Simulation summary

Pd6CuAl5 [Immm] / r2SCAN meta-GGA / spectral extent of optical hyperbolicity 0.00 eV / average interband ε₂ between 800 and 2500 nm 9.3
Cs2ReBr4Cl2 [C2/m] / r2SCAN+rVV10 / calculated lowest direct bandgap 1.91 eV / bandgap calculated with spin–orbit coupling (SOC) 1.65 eV